DFT results

GaO (P41212), N on O's site by r2SCAN with HSE06 band edges (remark: further charges may be stable) → emission width at 300 K (electron capture at charge 0) 0.53 eV
Sr-hardystonite (Sr$_2$ZnSi$_2$O$_7$), Si on the Zn site by r2SCAN with HSE06 band edges (remark: further charges may be stable) → emission width at 300 K (hole capture at charge 0) 0.91 eV